Mo2NiB2 (Immm) (r2SCAN structure, axes a < b < c) was studied in HSE06 + Boltzmann transport with a constant relaxation time (remark: the same calculation in r2SCAN missed its lab check on Hall coefficients for a constant mean free path), where its ordinary Hall coefficient R0 at 295 K in a weak field parallel to a (negative for electron-like carriers) equals 1.78 ×10⁻¹⁰ m³/C, its ordinary RH (B ∥ b, B → 0, 295 K) equals -5.94 ×10⁻¹⁰ m³/C, its low-field ordinary RH (295 K, H ∥ c) equals 3.38 ×10⁻¹⁰ m³/C and its 295 K ordinary Hall coeff. (low field, avg. over directions, − for electrons, + for holes) equals -0.260 ×10⁻¹⁰ m³/C. Within harmonic transition-state theory on r2SCAN+rVV10//rev-vdW-DF2, RhCl(CO)₂* + AlH₂* → Rh(CO)₂* + AlH₂Cl* on RhAl(110) (Al/Rh termination) (remark: the same calculation in rev-vdW-DF2 missed its lab check on barriers; the saddle is only one stage's, and another may be higher; DFT didn't follow the whole path; the saddle is mainly another motion than the bond's breaking) is found to have a log₁₀(k1/s⁻¹), forward step, per site with θ = 1 for each adsorbed reactant, T = 200 °C of 6.9, a log₁₀(k1/s⁻¹), forward step, per site with θ = 1 for each adsorbed reactant, T = 300 °C of 8.0, a log₁₀(k1/s⁻¹), forward step, per site with θ = 1 for each adsorbed reactant, T = 400 °C of 8.7 and a log10 of the reverse rate constant in s⁻¹ at 300 °C, per site at unit coverages of -5.4. Within r2SCAN+rVV10, the etch step (*Si)3Si(CH3) + HF(g) + HF(g) → (*Si)2SiF(CH3) + *SiH + HF(g) (HF breaking the Si-Si back bond, with a second HF as the proton's relay) on (111)-oriented Si with 100% of its top-layer atoms carrying one CH₃ apiece (periodic slab with a lateral area of 1.15 nm²) is found to have a zero-point vibrational energy (ZPVE) correction to the barrier height from the adsorbed state of -0.04 eV, a zero-point correction to the barrier measured from the separated reactants of 0.08 eV, a ZPVE correction to ΔE_coads of the two molecules in the pre-reaction state of 0.12 eV and a ZPE contribution to the overall reaction energy (reactants and products both separated) of 0.05 eV. the gas-phase dissociative ionization e⁻ + C3F6 → C2F3⁺ + CF3 + 2 e⁻ (parent molecule: hexafluoropropene) was studied in r2SCAN-D4//ωB97X-D3(BJ) (remark: a ground state's spin is unsure), where its thermochemical threshold at 0 K equals 14.08 eV.